Computed values

With GGA-PBEsol, we obtain for Mn2RuSn in F-43m (remark: doubtful) a total magnetic moment per atom of 0.5 μB per atom.

With OFR2, we obtain for CaAgF₄ (110) in I4₁/a, no. 88 (8.1 Å slab) an ionization potential of 7.3 eV.

Calculations on HgZn₃STe₃ (11-20) in P3m1, no. 156 (4.2 Å slab) with r²SCAN yield an average nearest-neighbor distance of 2.473 angstrom, a vertical distance between the film's topmost and bottommost nuclei of 3.097 angstrom and a shortest interatomic contact of 2.252 angstrom.

With r²SCAN, we obtain for a neutral indium vacancy in Nb₄InSiC₂ in P-6m2, no. 187 (32-atom supercell) a density of states within about 0.4 eV of the Fermi energy of 0.467 states/eV per atom.

Calculations on WMo₄S₄Se₆ in Cm, no. 8 with MACE-MPA-0+D3(BJ) (machine-learned potential) (remark: without LO-TO splitting) yield a maximum zone-center phonon frequency (no LO-TO splitting) of 413 1/cm.

Calculations on a neutral Si vacancy in MoNi2Si2 in P4/mbm (30-atom cell) with r2SCAN+rVV10 yield a density of states within about 0.4 eV of the Fermi energy of 0.526 states/eV per atom.

Calculations on the (10-10) surface of MgCN2 in R-3m (4.7 Å film) with r²SCAN yield a computed electronic band gap of 0.4 eV.

With SCAN, we obtain for Cs₂Rb₂RhO₄ in Cm, no. 8 a largest local spin magnetic moment μ_spin of 1.621 μB and a median energy of optical transitions of 6.064 eV.

Calculations on a neutral selenium vacancy in CuIn₂S₂Se₂ in C2, no. 5 (35-atom supercell) with r²SCAN yield an average nearest-neighbor outward relaxation at the defect site of 0.677 angstrom and a maximum host-atom displacement of 0.760 angstrom.

Calculations on copper at the iron position in Be₁₂Fe in I4/mmm, no. 139 (1 out of 4) with r²SCAN yield a substitution energy of 0.7 eV.

Calculations on CuGa₂PSeS in C222₁, no. 20 with GGA-PBEsol yield an enthalpy of formation of -0.5 eV atom⁻¹.

With HSE06+D3, we obtain for a 2D form of Zr₂Sn₃S₇Se₃ in Cm, no. 8 (2L) a computed electronic band gap of 1.6 eV.

Calculations on a neutral oxygen vacancy (3-fold site) in FeB₂O₄ in C2/c, no. 15 (28-atom supercell) with LC-ωPBE (remark: not the ground state) yield a computed width of the largest electronic gap close to EF of 9.124 eV, a computed highest occupied to lowest unoccupied eigenvalue gap of 9.124 eV, a net magnetic moment of the simulation cell (spin only) of 16 μB and a largest local spin magnetic moment μ_spin of 3.605 μB.

Calculations on SnAsTe₃ in P2₁/m, no. 11 with GGA-PBEsol yield a volume per atom of 30 Å³/atom.

Calculations on manganese at the ruthenium position in VRu₂Ga in Fm-3m, no. 225 (1 out of 16) with HSE yield a density of states within about 0.4 eV of the Fermi energy of 0.133 states/eV per atom.

With GGA-PBEsol, we obtain for a (111) slab of EuPd₃ (thickness ≈ 7 Å, Sc substituted for the outermost Eu) an electron work function of 4.7 eV.